Crystal	Symmetry	Case	Theory	Remark	Result
3R-MoSSe	-	-	SevenNet-l3i5+D3(BJ) (machine-learned potential)	-	volume 18.3 Å³ per atom
Al₆C₃N₂	No. 166	V(N)⁰ center, 33-atom cell, from the pure elements	r2SCAN	doubtful: it includes the strain energy of another functional's geometry	E_form 5.00 eV
Mg₂Zn(001) slab	No. 15	12.4 Å film	PBEsol	doubtful: it includes the strain energy of another functional's geometry	surface energy σ 0.69 J m⁻²
A-type Y2O3	P-3m1	(0001) surface, 5.8 Å film	optB88-vdW	-	VBM depth below vacuum 6.45 eV
Pb₆S₅Se	No. 164	-	PBEsol	-	lowest optical-branch frequency at the BZ center (negative for an imaginary mode) 28.84 cm-1
Mg₂CaSn₂S₅(100) slab	No. 139	4.0 Å film	PBE	-	EA 2.98 eV
BaSr₂Ti₃O₉	No. 164	-	PBE	doubtful: the cell and its end members may not have kept one structure	excess enthalpy over a mechanical mixture of Pm3̄m BaTiO₃ and Pm3̄m SrTiO₃ 3.853 meV/atom
Li₅In₄(112̄0) slab	No. 164	9.4 Å film	r2SCAN	-	N(E) within ~0.2 eV of E_F 0.310 states/eV per atom